First-principles data

a free-standing (111) film of 5 cation layers cut from polar orthorhombic (Pca21) HfO2, polar axis c, with 1 NH3 taken up on each face per 45 Å² cell by one-shot HSE06 on r2SCAN+rVV10 orbitals and geometries (remark: not checked against measurements; sensitive to the arrangement of H; the k-mesh can miss a band edge) → surface ionization energy at the positive end of the polarization 4.61 eV, VBM depth below the vacuum level of the negative polar face 6.59 eV, EA of the positively polarized surface 0.70 eV, electron affinity of the negative polar surface 2.68 eV, calculated band gap (counting any surface states) 3.91 eV
polar o-phase (Pca21) ZrO2 (011) film with 8 layers of metal ions and vacuum on both sides, polarization along c, HCl adsorbed on both sides, 1 per side per 38 Å² surface cell by r2SCAN+rVV10 (remark: the same calculation in HSE06 missed its lab check; it may have no barrier to the lower form; sensitive to the arrangement of H; only metastable; the k-mesh can miss a band edge) → ionization energy from the bulk VBM at the positive polar surface 7.35 eV, bulk-based ionization potential (IP) of the negative polar face 9.18 eV